Relaxed structures from a DFT study of Al on Si's site at the perfect screw dislocation in Si (Fd-3m)

They can include metastable forms and reference structures, such as a clean host or a free molecule. Learned potentials proposed many of the starting structures, and made any amorphous part.

The defect in the dipole's cell (AlSi575, charge -1), relaxed in r2SCAN:
576
Lattice="20.3435 -18.8596 1.9249 19.8426 18.8596 -1.9245 0 0 15.3992" pbc="T T T"
Si 28.891 9.815 -0.955
Si 13.283 8.967 -0.687
Si 26.654 9.078 -0.734
Si 13.28 6.612 -0.624
Si 15.503 9.774 -0.55
Si 24.411 13.01 -0.573
Si 17.763 5.877 -0.459
Si 24.438 5.928 -0.531
Si 19.973 9.04 -0.491
Si 22.195 9.845 -0.533
Si 15.5 12.133 -0.516
Si 22.188 12.204 -0.482
Si 19.982 6.684 -0.448
Si 17.72 12.934 -0.442
Si 17.792 3.523 -0.319
Si 17.701 15.29 -0.311
Si 19.912 16.104 -0.289
Si 13.571 -0.452 0.049
Si 15.735 0.364 -0.028
Si 39.056 0.384 0.013
Si 19.848 18.456 -0.042
Si 5.596 0.442 0.081
Si 28.79 0.52 0.313
Si 24.613 -3.508 0.369
Si 13.504 -2.811 0.359
Si 5.487 2.786 0.358
Si 34.522 3.466 0.392
Si 26.818 -2.708 0.506
Si 32.303 2.641 0.518
Si 11.319 -3.702 0.643
Si 7.718 3.511 0.607
Si 11.307 -6.021 0.718
Si 7.712 5.886 0.702
Si 29.144 -6.666 0.836
Si 30.015 6.669 0.848
Si 30.022 9.028 0.921
Si 9.055 -6.686 1.044
Si 9.926 6.657 1.049
Si 9.926 9.021 0.969
Si 31.367 -5.904 1.167
Si 31.354 -3.549 1.238
Si 27.747 3.694 1.242
Si 27.76 6.01 1.167
Si 12.161 9.77 1.193
Si 25.546 9.85 1.241
Si 14.41 5.845 1.347
Si 25.545 12.215 1.302
Si 6.763 -2.664 1.379
Si 12.204 2.678 1.35
Si 16.632 6.646 1.441
Si 23.324 6.708 1.406
Si 16.624 9.003 1.392
Si 23.318 9.065 1.374
Si 18.846 9.807 1.434
Si 14.376 12.916 1.397
Si 4.545 -3.487 1.502
Si 33.578 -2.819 1.522
Si 25.566 2.795 1.528
Si 14.426 3.487 1.493
Si 21.105 5.904 1.483
Si 18.837 12.163 1.477
Si 21.055 12.968 1.466
Si 10.286 -0.549 1.603
Si 18.917 2.736 1.639
Si 21.128 3.547 1.616
Si 21.029 15.322 1.607
Si 33.455 -0.473 1.833
Si 25.504 0.436 1.842
Si 23.338 -0.381 1.915
Si 2.196 0.416 1.908
Si 12.405 0.354 1.883
Si 18.989 0.385 1.905
Si 35.682 0.352 1.919
Si 16.783 -0.431 1.955
Si 6.676 -0.339 2.028
Si 19.156 -16.124 2.182
Si 21.367 -15.308 2.202
Si 21.28 -3.538 2.207
Si 16.832 -2.784 2.185
Si 21.345 -12.954 2.332
Si 19.089 -6.7 2.337
Si 21.307 -5.893 2.347
Si 14.62 -3.589 2.289
Si 23.491 -2.725 2.251
Si 35.654 2.7 2.267
Si 4.361 3.576 2.285
Si 16.88 -12.222 2.373
Si 23.562 -12.152 2.407
Si 16.875 -9.863 2.423
Si 23.561 -9.797 2.439
Si 19.096 -9.057 2.38
Si 14.632 -5.944 2.419
Si 14.657 -13.029 2.465
Si 25.784 -6.642 2.509
Si 27.972 -3.496 2.498
Si 10.154 -2.773 2.511
Si 12.414 -9.091 2.622
Si 25.776 -8.992 2.576
Si 12.417 -6.742 2.63
Si 31.152 3.479 2.564
Si 28.004 -5.851 2.684
Si 8.813 2.868 2.654
Si 31.152 5.843 2.696
Si 28.807 0.58 2.846
Si 8.71 0.562 2.931
Si 28.893 9.827 2.901
Si 7.934 -5.867 3.036
Si 11.059 5.851 3.042
Si 32.501 -6.737 3.111
Si 28.894 2.883 3.082
Si 26.662 9.073 3.145
Si 7.947 -3.498 3.155
Al 30.217 -2.742 3.219
Si 11.061 3.484 3.182
Si 13.284 6.636 3.23
Si 26.663 6.715 3.158
Si 13.276 8.998 3.167
Si 24.44 5.931 3.329
Si 15.503 9.782 3.301
Si 22.192 9.838 3.314
Si 15.495 12.139 3.333
Si 24.408 12.999 3.266
Si 17.757 5.869 3.388
Si 19.977 6.677 3.398
Si 19.97 9.034 3.356
Si 22.186 12.196 3.364
Si 17.714 12.941 3.41
Si 34.705 -3.587 3.452
Si 3.394 -2.718 3.484
Si 15.565 2.697 3.475
Si 17.781 3.513 3.526
Si 24.458 3.576 3.455
Si 17.693 15.298 3.542
Si 36.919 -2.788 3.554
Si 22.247 2.767 3.563
Si 19.904 16.107 3.565
Si 26.769 -0.344 3.71
Si 3.241 -0.378 3.822
Si 36.868 -0.433 3.789
Si 15.607 0.355 3.829
Si 22.294 0.416 3.83
Si 39.076 0.383 3.837
Si 19.829 18.458 3.832
Si 13.381 -0.459 3.93
Si 20.104 -0.402 3.858
Si 5.406 0.437 3.899
Si 32.482 0.368 3.884
Si 22.494 -16.093 4.101
Si 18.028 -15.348 4.139
Si 17.952 -3.569 4.125
Si 20.162 -2.754 4.102
Si 24.635 -3.48 4.246
Si 13.49 -2.804 4.208
Si 30.363 -0.49 4.226
Si 5.473 2.795 4.21
Si 18.006 -12.99 4.277
Si 24.689 -12.93 4.335
Si 20.226 -12.181 4.267
Si 20.221 -9.822 4.308
Si 22.443 -9.016 4.349
Si 15.756 -6.727 4.332
Si 22.441 -6.656 4.297
Si 17.974 -5.924 4.256
Si 26.858 -2.677 4.323
Si 34.526 3.5 4.251
Si 13.539 -12.242 4.436
Si 15.757 -9.083 4.364
Si 24.663 -5.846 4.389
Si 32.314 2.69 4.395
Si 26.912 -12.147 4.506
Si 13.539 -9.889 4.501
Si 26.914 -9.791 4.516
Si 11.258 -3.527 4.457
Si 7.658 3.686 4.494
Si 11.266 -5.901 4.554
Si 7.671 6.004 4.568
Si 29.152 -6.666 4.676
Si 30.02 6.649 4.689
Si 29.142 -9.028 4.76
Si 9.93 9.029 4.817
Si 30.02 9.013 4.765
Si 9.051 -6.669 4.902
Si 9.922 6.671 4.893
Si 31.41 -6.014 5.037
Si 27.803 5.884 5.037
Si 31.451 -3.7 5.118
Si 27.812 3.511 5.135
Si 12.164 9.766 5.077
Si 25.531 9.873 5.089
Si 6.772 -2.696 5.199
Si 12.214 2.649 5.227
Si 14.409 5.831 5.194
Si 16.626 9 5.239
Si 23.313 9.066 5.225
Si 25.531 12.226 5.155
Si 4.551 -3.503 5.338
Si 14.434 3.469 5.346
Si 21.097 5.907 5.332
Si 16.632 6.641 5.291
Si 23.316 6.709 5.257
Si 18.849 9.806 5.281
Si 18.842 12.163 5.322
Si 14.381 12.913 5.257
Si 21.062 12.972 5.313
Si 33.614 -2.819 5.405
Si 25.581 2.783 5.381
Si 8.69 0.532 5.452
Si 18.908 2.737 5.484
Si 21.12 3.552 5.462
Si 21.04 15.329 5.451
Si 33.658 -0.455 5.704
Si 6.571 -0.372 5.732
Si 18.969 0.385 5.73
Si 25.692 0.437 5.655
Si 16.779 -0.435 5.757
Si 23.465 -0.373 5.76
Si 2.194 0.415 5.807
Si 35.822 0.36 5.775
Si 12.301 0.323 5.877
Si 19.164 -16.125 6.026
Si 21.376 -15.314 6.048
Si 16.824 -2.786 6.025
Si 14.614 -3.595 6.134
Si 21.284 -3.528 6.064
Si 23.497 -2.716 6.112
Si 35.675 2.703 6.108
Si 4.357 3.575 6.14
Si 21.354 -12.958 6.18
Si 16.887 -12.207 6.226
Si 19.101 -9.048 6.233
Si 19.095 -6.692 6.191
Si 21.314 -5.885 6.199
Si 14.668 -13.007 6.325
Si 23.573 -12.153 6.257
Si 16.881 -9.851 6.276
Si 23.569 -9.796 6.287
Si 14.631 -5.949 6.26
Si 12.407 -9.091 6.444
Si 25.795 -9.011 6.418
Si 12.408 -6.733 6.431
Si 25.793 -6.647 6.351
Si 28.027 -3.493 6.378
Si 8.822 2.754 6.361
Si 31.129 3.479 6.437
Si 28.019 -5.859 6.534
Si 10.163 -2.883 6.503
Si 31.136 5.848 6.557
Si 30.364 -0.564 6.696
Si 28.891 9.814 6.745
Si 10.267 -0.578 6.78
Si 7.918 -5.863 6.894
Si 30.279 -2.882 6.934
Si 11.043 5.846 6.885
Si 32.504 -6.744 7.01
Si 7.917 -3.498 7.033
Si 11.03 3.478 7.004
Si 26.653 6.727 6.961
Si 13.288 8.955 7.015
Si 26.655 9.075 6.968
Si 28.918 2.753 7.081
Si 13.282 6.602 7.078
Si 24.412 13.009 7.126
Si 17.764 5.876 7.24
Si 24.438 5.926 7.17
Si 19.973 9.04 7.208
Si 15.505 9.771 7.151
Si 22.195 9.845 7.166
Si 15.503 12.129 7.182
Si 22.189 12.203 7.217
Si 34.729 -3.59 7.317
Si 3.414 -2.72 7.325
Si 15.582 2.704 7.332
Si 24.452 3.57 7.298
Si 19.982 6.683 7.251
Si 17.722 12.932 7.258
Si 36.932 -2.784 7.423
Si 22.239 2.767 7.403
Si 17.792 3.522 7.38
Si 17.711 15.288 7.394
Si 19.919 16.104 7.413
Si 32.4 0.325 7.585
Si 22.288 0.414 7.633
Si 13.57 -0.453 7.748
Si 3.371 -0.376 7.68
Si 20.081 -0.402 7.684
Si 26.669 -0.372 7.704
Si 36.873 -0.433 7.687
Si 15.735 0.363 7.67
Si 39.061 0.386 7.712
Si 19.851 18.456 7.658
Si 5.595 0.441 7.78
Si 20.15 -2.753 7.949
Si 22.489 -16.091 7.962
Si 18.041 -15.339 7.986
Si 17.939 -3.564 7.973
Si 28.785 0.535 8.012
Si 18.015 -12.984 8.124
Si 20.233 -12.178 8.113
Si 22.44 -6.661 8.146
Si 17.965 -5.921 8.105
Si 24.649 -3.502 8.087
Si 13.502 -2.812 8.058
Si 5.486 2.786 8.057
Si 34.527 3.473 8.091
Si 24.691 -12.929 8.194
Si 20.225 -9.823 8.155
Si 15.752 -9.082 8.215
Si 22.446 -9.018 8.196
Si 15.746 -6.725 8.183
Si 24.663 -5.861 8.236
Si 26.875 -2.7 8.214
Si 32.309 2.651 8.219
Si 13.526 -12.23 8.289
Si 13.524 -9.866 8.349
Si 11.318 -3.703 8.342
Si 7.718 3.51 8.307
Si 26.906 -12.127 8.403
Si 26.911 -9.775 8.394
Si 11.306 -6.021 8.418
Si 7.711 5.885 8.402
Si 29.148 -6.666 8.53
Si 30.015 6.669 8.547
Si 29.147 -9.031 8.614
Si 30.021 9.028 8.621
Si 9.055 -6.687 8.743
Si 9.926 6.653 8.748
Si 9.926 9.017 8.668
Si 31.363 -5.898 8.882
Si 27.753 3.685 8.947
Si 27.762 6.004 8.872
Si 12.164 9.758 8.89
Si 25.546 9.85 8.941
Si 31.349 -3.519 8.977
Si 12.204 2.677 9.049
Si 14.412 5.837 9.047
Si 25.545 12.214 9.002
Si 6.764 -2.664 9.078
Si 16.633 6.644 9.141
Si 23.324 6.708 9.106
Si 16.627 9.001 9.092
Si 23.318 9.065 9.074
Si 18.848 9.806 9.133
Si 14.38 12.911 9.096
Si 4.546 -3.487 9.2
Si 33.586 -2.805 9.235
Si 25.568 2.792 9.229
Si 14.427 3.482 9.193
Si 21.104 5.904 9.183
Si 18.839 12.161 9.177
Si 21.057 12.968 9.166
Si 10.285 -0.55 9.302
Si 18.916 2.736 9.339
Si 21.128 3.548 9.316
Si 21.036 15.322 9.307
Si 33.479 -0.459 9.524
Si 25.502 0.432 9.538
Si 23.336 -0.381 9.615
Si 2.197 0.417 9.608
Si 12.404 0.353 9.582
Si 18.988 0.386 9.603
Si 35.702 0.357 9.618
Si 16.781 -0.431 9.654
Si 6.675 -0.339 9.727
Si 19.159 -16.121 9.881
Si 21.369 -15.305 9.902
Si 21.279 -3.539 9.904
Si 16.826 -2.784 9.884
Si 23.492 -2.724 9.947
Si 21.349 -12.95 10.032
Si 19.089 -6.7 10.036
Si 21.307 -5.893 10.045
Si 14.616 -3.589 9.989
Si 35.656 2.702 9.967
Si 4.361 3.576 9.984
Si 16.882 -12.219 10.073
Si 23.567 -12.146 10.107
Si 16.876 -9.861 10.123
Si 23.568 -9.788 10.138
Si 19.098 -9.056 10.08
Si 14.631 -5.944 10.119
Si 14.66 -13.025 10.164
Si 25.792 -6.625 10.209
Si 10.154 -2.774 10.21
Si 12.413 -9.091 10.323
Si 25.787 -8.981 10.275
Si 12.416 -6.743 10.33
Si 28.041 -3.492 10.267
Si 31.154 3.48 10.261
Si 28.03 -5.861 10.395
Si 8.813 2.868 10.354
Si 31.151 5.845 10.398
Si 28.798 0.563 10.52
Si 8.71 0.562 10.63
Si 28.893 9.828 10.601
Si 7.934 -5.867 10.736
Si 11.059 5.849 10.742
Si 32.507 -6.75 10.805
Si 28.904 2.869 10.791
Si 26.662 9.073 10.846
Si 7.947 -3.498 10.854
Si 30.25 -2.77 10.917
Si 11.061 3.483 10.882
Si 13.286 6.63 10.928
Si 26.662 6.715 10.859
Si 13.28 8.99 10.863
Si 24.439 5.931 11.028
Si 15.505 9.78 11
Si 22.192 9.838 11.014
Si 15.497 12.137 11.033
Si 24.409 13 10.965
Si 17.757 5.869 11.089
Si 19.977 6.677 11.097
Si 19.971 9.034 11.056
Si 22.187 12.196 11.064
Si 17.717 12.94 11.108
Si 34.712 -3.591 11.153
Si 3.4 -2.718 11.183
Si 15.565 2.696 11.176
Si 17.781 3.513 11.226
Si 24.457 3.576 11.153
Si 17.702 15.297 11.24
Si 36.926 -2.788 11.255
Si 22.246 2.768 11.262
Si 19.911 16.107 11.263
Si 26.764 -0.341 11.415
Si 3.241 -0.378 11.522
Si 36.875 -0.434 11.49
Si 15.606 0.355 11.53
Si 22.292 0.417 11.529
Si 39.081 0.383 11.538
Si 19.831 18.457 11.534
Si 13.38 -0.459 11.63
Si 20.101 -0.401 11.557
Si 5.406 0.437 11.599
Si 32.495 0.351 11.568
Si 22.495 -16.093 11.801
Si 18.03 -15.346 11.84
Si 17.947 -3.57 11.821
Si 20.155 -2.754 11.796
Si 30.374 -0.551 11.845
Si 24.635 -3.486 11.935
Si 13.489 -2.804 11.908
Si 5.473 2.795 11.909
Si 18.007 -12.989 11.977
Si 24.688 -12.93 12.034
Si 20.227 -12.18 11.967
Si 20.222 -9.822 12.007
Si 22.444 -9.017 12.049
Si 15.755 -6.728 12.031
Si 22.438 -6.657 11.996
Si 17.972 -5.925 11.955
Si 26.858 -2.67 12.05
Si 34.517 3.484 11.954
Si 13.538 -12.244 12.136
Si 15.757 -9.085 12.064
Si 24.661 -5.849 12.09
Si 32.295 2.677 12.096
Si 26.911 -12.149 12.205
Si 13.538 -9.89 12.201
Si 26.912 -9.794 12.217
Si 11.258 -3.527 12.158
Si 7.658 3.685 12.193
Si 11.266 -5.901 12.254
Si 7.67 6.004 12.268
Si 29.147 -6.683 12.387
Si 30.019 6.65 12.39
Si 29.141 -9.042 12.462
Si 9.929 9.026 12.521
Si 30.019 9.014 12.465
Si 9.05 -6.668 12.602
Si 9.923 6.668 12.593
Si 31.402 -6.025 12.716
Si 27.803 5.883 12.738
Si 31.408 -3.704 12.772
Si 27.813 3.508 12.839
Si 12.163 9.768 12.762
Si 25.53 9.876 12.788
Si 6.774 -2.696 12.9
Si 12.214 2.649 12.927
Si 14.409 5.832 12.895
Si 16.626 9.001 12.94
Si 23.312 9.067 12.925
Si 25.53 12.228 12.854
Si 4.553 -3.502 13.039
Si 14.434 3.47 13.047
Si 21.097 5.907 13.032
Si 16.632 6.641 12.991
Si 23.315 6.71 12.956
Si 18.849 9.806 12.981
Si 18.842 12.164 13.023
Si 14.38 12.914 12.954
Si 21.062 12.972 13.013
Si 33.596 -2.818 13.085
Si 25.579 2.785 13.081
Si 8.691 0.532 13.152
Si 18.908 2.737 13.184
Si 21.119 3.552 13.162
Si 21.04 15.329 13.152
Si 33.657 -0.459 13.402
Si 6.572 -0.372 13.432
Si 18.968 0.385 13.429
Si 25.689 0.442 13.363
Si 16.779 -0.435 13.457
Si 23.461 -0.372 13.458
Si 2.195 0.414 13.507
Si 35.824 0.356 13.474
Si 12.302 0.324 13.577
Si 19.165 -16.126 13.726
Si 21.376 -15.315 13.748
Si 16.825 -2.786 13.725
Si 14.614 -3.595 13.834
Si 21.276 -3.531 13.752
Si 23.485 -2.717 13.797
Si 35.673 2.698 13.809
Si 4.357 3.574 13.84
Si 21.354 -12.959 13.88
Si 16.881 -12.214 13.926
Si 19.098 -9.052 13.932
Si 19.091 -6.695 13.889
Si 21.31 -5.887 13.897
Si 14.66 -13.018 14.025
Si 23.572 -12.155 13.957
Si 16.877 -9.856 13.975
Si 23.566 -9.798 13.988
Si 14.631 -5.949 13.96
Si 12.407 -9.091 14.144
Si 25.793 -9.015 14.12
Si 12.408 -6.733 14.131
Si 25.786 -6.652 14.053
Si 28.006 -3.5 14.093
Si 8.822 2.755 14.061
Si 31.121 3.476 14.141
Si 28.011 -5.867 14.24
Si 10.164 -2.882 14.204
Si 31.134 5.846 14.256
Si 30.357 -0.593 14.368
Si 10.267 -0.577 14.48
Si 7.918 -5.862 14.594
Si 30.265 -2.905 14.612
Si 11.043 5.847 14.585
Si 32.504 -6.743 14.702
Si 7.917 -3.497 14.734
Si 11.03 3.479 14.704
Si 26.651 6.732 14.657
Si 28.914 2.744 14.785
Si 34.721 -3.59 15.008
Si 3.415 -2.72 15.025
Si 15.582 2.706 15.033
Si 24.451 3.573 14.998
Si 36.928 -2.786 15.108
Si 22.238 2.767 15.102
Si 32.388 0.311 15.277
Si 22.288 0.414 15.334
Si 3.371 -0.376 15.38
Si 20.082 -0.402 15.383
Si 26.664 -0.375 15.407
Si 36.866 -0.437 15.39
Si 20.154 -2.753 15.647
Si 22.489 -16.092 15.662
Si 18.039 -15.341 15.685
Si 17.943 -3.565 15.671
Si 18.012 -12.987 15.824
Si 20.23 -12.181 15.812
Si 22.435 -6.666 15.845
Si 17.966 -5.921 15.805
Si 24.69 -12.93 15.894
Si 20.222 -9.826 15.854
Si 15.751 -9.083 15.915
Si 22.441 -9.022 15.896
Si 15.746 -6.726 15.883
Si 24.655 -5.867 15.937
Si 13.523 -12.233 15.989
Si 13.523 -9.868 16.049
Si 26.905 -12.128 16.103
Si 26.908 -9.778 16.096
Si 29.144 -9.03 16.314
